DFT results

| Crystal | Space group | Functional | Barrier height for polarisation switching, upper bound [meV per atom] | Polar well depth ΔE per atom (upper bound) [meV per atom] | Intrinsic coercive field Ec (upper bound) [MV/cm] |
|---|---|---|---|---|---|
| CuAsO2 | C2, #5 | r²SCAN | 69.3 | 69.3 | 27.2 |